Calculated properties

With r²SCAN, we obtain for Nb5Mo [P4/mmm] a calculated Eg of 0.00 eV.
With LDA, we obtain for CoLi2Sr2O2S2 [I4/mmm] (uniaxially strained by +1.5% along [001], zero transverse strain) a calculated Eg of 0.00 eV.
With HSE, we obtain for CdNa2GeS4 [I-4] a calculated Eg of 3.44 eV.
In experiments on unstrained ZnS (phase not stated), the band gap is 3.54 eV (300 K, direct). Calculations on ZnS [P3m1] (-1% isotropic strain within the (11-20) plane) with HSE yield a calculated Eg of 3.43 eV.
Calculations on Ge3Si2C3 [Fmm2] with HSE yield a calculated Eg of 0.87 eV.
Calculations on MgCaRb2F6 [Fm-3m] (under an applied pressure of 4.5 GPa) with HISS yield a calculated Eg of 10.82 eV.
With GGA-PBEsol, we obtain for Au2MgGeS2Se2 [C2] a calculated Eg of 0.86 eV.
Calculations on CuGeNO [Pmc2_1] with r²SCAN yield a calculated Eg of 1.17 eV.
Calculations on AgCoTe4 [P2/m] (under an applied pressure of 1 GPa) with r2SCAN+SOC yield a calculated Eg of 0.00 eV.
With r²SCAN, we obtain for L10-ordered MnIr (uniaxially strained by +2.25% along [001], zero transverse strain) a calculated Eg of 0.00 eV.
With LDA, we obtain for ZnMgS2 [I-42d] (under uniaxial strain of +2% in the [110] direction) a calculated Eg of 2.41 eV.
With r²SCAN, we obtain for YTlS2 [R3m] (fixed CsYS2 cell) a calculated Eg of 1.91 eV.